DFT results

Hg2Pd18Hf4C (space group #107), non-spin-polarized by DFT-r2SCAN => atomic volume 15.6 Å3/atom
WMg31C48 (space group #8) by DFT-r2SCAN => E_f 0.15 eV/atom
Ge26SiTe27 (space group #225), non-spin-polarized by HSEsol => E_f -0.04 eV/atom
Pd2Te (space group #62), N_i defect by DFT-r2SCAN => interstitial nitrogen binding energy -2.66 eV, volume change on inserting one N atom 12.5 Å3, difference in total cell magnetic moment (with minus without one interstitial N atom) 0.00 μ_B